## surface reaction Si₂H₆(a) → SiH₃SiH₂(a) + H(a) on the Si termination of HfSi(210) (unit cell axes b < c < a)
r2SCAN+rVV10//rev-vdW-DF2 results
remark: the same calculation in rev-vdW-DF2 missed its lab check; an adsorbate has partly split
reaction barrier measured from the adsorbed reactant: 0.50 eV

## reaction cyclo[CH(SiCl₃)CHCHCHCH]* → cyclo[CH(SiCl₂)CHCHCHCH]* + Cl* on Mo/Si-terminated tetragonal MoSi₂(110)
r2SCAN+rVV10//rev-vdW-DF2 results
remark: the same calculation in rev-vdW-DF2 missed its lab check; the barrier may be far too high, as the path may not begin at the reactant's lowest pose; DFT didn't follow the whole path; the saddle is mainly another motion than the bond's breaking
reaction barrier measured from the adsorbed reactant: 0.65 eV
transition-state level on the energy profile, with the gas-phase reactant as zero: -1.28 eV

## reaction Ir(MeCp)(cod)* → Ir(MeCp)* + cod* on Ir(100), cod: 1,5-cyclooctadiene
optB88-vdW//rev-vdW-DF2 results
remark: the same calculation in rev-vdW-DF2 missed its lab check; the path may rise further; only an estimate, as no saddle converged
reaction barrier measured from the adsorbed reactant: 1.62 eV
transition-state level on the energy profile, with the gas-phase reactant as zero: -0.09 eV

## reaction Mo(PhMe)2* → Mo(cyclo[C(CH2)CHCHCHCHCH])(PhMe)* + H* on Mo(110) precovered with 9.1 CO per nm², slab cell with a surface area of 1.75 nm²
RPBE//rev-vdW-DF2 results
remark: the reactant is unbound in this method, so this means little
reaction barrier measured from the adsorbed reactant: 0.36 eV

## step Al(CH₃CH(CH₂)CH₃)3* ⟶ Al(CH₃CH(CH₂)CH₃)2* + CH₃CH(CH₂)CH₃* over Al/Ni-terminated NiAl(110) bearing 6.1 × 10¹⁴ Cl atoms cm⁻², slab cell with a surface area of 1.64 nm²
RPBE//rev-vdW-DF2 results
remark: the layer rearranges into a higher form than its reference, and a lower one may exist; an adsorbed state may be short-lived; it may split as it lands; the saddle has no imaginary mode on a rigid slab; the search may have missed a lower arrangement of the layer; the saddle is mainly another motion than the bond's breaking; the reactant is unbound in this method, so this means little
reaction barrier measured from the adsorbed reactant: 0.68 eV

## reaction HCl* → Cl* + H* on Ru/Si-terminated CsCl-type RuSi(110) precovered with 3.1 Cl per nm², slab cell with a surface area of 0.97 nm²
r2SCAN+rVV10//rev-vdW-DF2 results
remark: the same calculation in rev-vdW-DF2 missed its lab check on clean surfaces' barriers; an adsorbed state may be short-lived
reaction barrier measured from the adsorbed reactant: 0.06 eV

## H loss from cyclo[C(CHO)CHCHCHCH]* to the surface, giving cyclo[C(CO)CHCHCHCH]* + H*, on Rh(100)
r2SCAN+rVV10//rev-vdW-DF2 results
remark: the same calculation in rev-vdW-DF2 missed its lab check
reaction barrier measured from the adsorbed reactant: 0.73 eV

## the reaction SiH2Cl2* → SiHCl2* + H* on Ni/Si-terminated NiSi(111) precovered with 1.3 iPr-amd per nm², 1.54 nm² cell, iPr-amd: N,N'-diisopropylacetamidinate
RPBE//rev-vdW-DF2 results
remark: the saddle is mainly another motion than the bond's breaking; the reactant is unbound in this method, so this means little
reaction barrier measured from the adsorbed reactant: 0.52 eV